At the r2SCAN+rVV10 level, amorphous 71Al2O3·29Nb2O5 (remark: a learned potential made the glass) shows an average Born dynamical charge of aluminum of 3.00 e, an average Born dynamical charge of niobium of 5.26 e and an average Born dynamical charge of oxygen of -2.05 e.
At the DFT (r2SCAN) level, amorphous Mo70N30 (remark: a learned potential made the glass; some cells are partly ordered) shows a density of 9.08 g cm⁻³.
According to r2SCAN with HSE06's shift, amorphous Ge19Te63Se18 (remark: a learned potential made the glass; this method failed a lab check: Tauc gap, between like materials) has a calculated optical band gap E_g from the Tauc plot of 0.782 eV.
According to r2SCAN+rVV10, amorphous 85.2In2O3·14.8MgO (remark: a learned potential made the glass) has a density of 6.71 g cm⁻³.
At the hybrid DFT (HSE06) level, interstitial Pt in amorphous La2Si2O7 (mean over sites) (remark: this method missed its lab check; a learned potential made the glass; often inside a band) shows a vertical level position in the gap measured from E_V, charge change +2 to +3 of -0.51 eV and a +2 → +3 charge transition level below the conduction band bottom, atoms fixed in the relaxed structure of charge state +2 of 6.35 eV.
At the r2SCAN with HSE06's shift level, amorphous Ge30Se53S17 (remark: a learned potential made the glass) shows an optical constant n at 1550 nm of 2.393.
According to DFT (r2SCAN), amorphous Ge5Si14As30Se51 (remark: a learned potential made the glass) has a total dielectric constant (electronic + ionic) of 8.689.
At the r2SCAN+rVV10 level, amorphous Si29Se71 (remark: a learned potential made the glass) shows an average Born dynamical charge of selenium of -0.90 e and an average Born dynamical charge of silicon of 2.21 e.